Calculated properties

Crystal, Symmetry, Method, Remark, Bulk modulus [GPa]
LiIn2AsTe2, I-4m2, PET-OMAD-S (machine-learned potential), -, 34
La3NiAl5, P-62m, HSE06 hybrid DFT, -, 68
LuSbCl6, C2, MACE-MPA-0+D3(BJ) (machine-learned potential), -, 11
CaAg2Te2, P-3m1, PET-OMAD-S (machine-learned potential), -, 48
ordered Lu3Al0.5Ga0.5N, Fm-3m, PET-OMat-S (machine-learned potential), -, 95
Rb2GaScO4, P2/m, HSE06 hybrid DFT, -, 110
CeCuOSe, P4/nmm, MACE-MPA-0 (machine-learned potential), -, 72
Cu3Au-type Pd3Sn, -, GGA-PBEsol, -, 179
LuAu2AgGa2, P-3m1, GGA-PBEsol, -, 110
Ti3NbCN3, P4mm, GGA-PBEsol, -, 301
InAl2NP2, I-4m2, GGA-PBEsol, -, 98
TiV2TaC4, Pmm2, GGA-PBEsol, -, 312
In2Ga2PSbAs2, Pm, GGA-PBEsol, -, 59
Mn2FeGa, F-43m, HSE06 hybrid DFT, doubtful, 75
IrNiIn4, P4/mmm, HSE06 hybrid DFT, -, 101
ZrTi3N4O2, Amm2, GGA-PBEsol, doubtful: it relaxed to a cell whose proportions differ from the given one's by over 8%, 171